First-principles data

1. Ga5Al7O17 (space group Cm), (11-1) surface: r2SCAN specific surface energy 1.30 J/m2
2. NiPtO3 (space group Pna21), (010) surface: r²SCAN+U specific surface energy 1.93 J/m2
3. SnGaAgSiP4 (space group I-4), (101) surface: r2SCAN specific surface energy 0.90 J/m2
4. ThAlGa3BaN6 (space group P1), (100) surface: PBEsol specific surface energy 1.12 J/m2
5. InIr2Sb (space group P-6m2), (21-30) surface: r2SCAN specific surface energy 1.42 J/m2
6. Co4W2Ti2CaNaGeAs5 (space group Pm), (001) surface, spin-unpolarized: r2SCAN specific surface energy 0.94 J/m2
7. Ta3YO9 (space group P2_1/m), (102) surface: r2SCAN specific surface energy 1.07 J/m2
8. Ge2SbO6 (space group P-31m), (0001) surface: r²SCAN+rVV10 specific surface energy 0.50 J/m2